C2H5* dissociation to C2H4* and H* on NiSi(010) with mixed Ni/Si termination (indexed with b < a < c) by rev-vdW-DF2 (remark: not checked against measurements) => reaction energy relative to isolated adsorbed species, without coadsorbate interactions -0.43 eV